Calculated properties

r2SCAN meta-GGA predicts that Na2SiO3 (Cmc2_1, no. 36) has an elastic stiffness C11 of 131 GPa, an elastic stiffness C12 of 52.4 GPa, an elastic stiffness C13 of 32.8 GPa, an elastic stiffness C22 of 113 GPa, an elastic stiffness C23 of 40.0 GPa and an elastic stiffness C33 of 127 GPa.
r2SCAN meta-GGA gives Nb2P4O15 (P2_1, no. 4) an elastic stiffness C11 of 149 GPa, an elastic stiffness C12 of 26.6 GPa, an elastic stiffness C13 of 17.7 GPa, an elastic stiffness C22 of 54.7 GPa, an elastic stiffness C23 of 26.3 GPa and an elastic stiffness C33 of 47.6 GPa.
r2SCAN meta-GGA predicts that Au3SbS3 (R3c, no. 161) has an elastic stiffness C11 of 44.7 GPa, an elastic stiffness C12 of 19.1 GPa, an elastic stiffness C13 of 27.7 GPa, an elastic stiffness C33 of 51.6 GPa, an elastic stiffness C44 of 19.5 GPa and an elastic stiffness C14 of 1.5 GPa.
r2SCAN meta-GGA gives CaSc2ZrO6 (R3, no. 146) an elastic stiffness C15 of 7.7 GPa.